tetragonal Cu5Pt4 (I4/mmm, no. 139) by PET-OMat-S (machine-learned potential) (remark: without LO-TO splitting) -> highest zone-center phonon 219 cm-1
hexagonal Al3Au2IrHf3 (P-62m, no. 189) by PET-OMAD-S (machine-learned potential) (remark: without LO-TO splitting) -> highest zone-center phonon 363 cm-1
LaAu2ZnGa (I-4m2) by PET-OMat-S (machine-learned potential) (remark: doubtful: it relaxed to a cell whose proportions differ from the given one's by over 8%; without LO-TO splitting) -> highest zone-center phonon 156 cm-1
tetragonal IrCuLaGe2 (I-4m2, no. 119) by DFT-PBEsol (remark: without LO-TO splitting) -> highest zone-center phonon 230 cm-1
Ta2WMo2 (Fmm2) by PET-MAD-S 1.6 (machine-learned potential) (remark: without LO-TO splitting) -> highest zone-center phonon 196 cm-1
Ti2Mo2Ru (I4/mmm) by DFT-PBEsol (remark: without LO-TO splitting) -> highest zone-center phonon 336 cm-1
tetragonal Ni2PdFeMn2 (P4mm, no. 99) by SevenNet-0 (machine-learned potential) (remark: doubtful: it relaxed to a cell whose proportions differ from the given one's by over 8%; without LO-TO splitting) -> highest zone-center phonon 297 cm-1
trigonal Zn6RuCa2 (P-3m1, no. 164) by PET-OMAD-S (machine-learned potential) (remark: without LO-TO splitting) -> highest zone-center phonon 226 cm-1
monoclinic Zn3NiY (P2_1/m, no. 11) by DFT-PBEsol (remark: without LO-TO splitting) -> highest zone-center phonon 258 cm-1
rhombohedral Au3RbSi (R3m, no. 160) by SevenNet-0 (machine-learned potential) (remark: without LO-TO splitting) -> highest zone-center phonon 245 cm-1
tetragonal AlIn2NAs2 (I-4m2, no. 119) by MACE-MPA-0 (machine-learned potential) (remark: without LO-TO splitting) -> highest zone-center phonon 407 cm-1
orthorhombic Cu3Ag (Imma, no. 74) by EAM (force field) (remark: without LO-TO splitting) -> highest zone-center phonon 242 cm-1